First-principles data

r2SCAN run on hexagonal CsZnBe3F9 (P-6c2, no. 188) finished: ⟨q_Bader⟩(Cs) = 0.95 e, ⟨q_Bader⟩(Zn) = 1.56 e, ⟨q_Bader⟩(Be) = 1.79 e, ⟨q_Bader⟩(F) = -0.87 e
r2SCAN run on tetragonal RhCuGa4 (I4_1/amd, no. 141) finished: minimum Cu–Ga interatomic distance = 2.50 angstrom, minimum Rh–Ga interatomic distance = 2.52 angstrom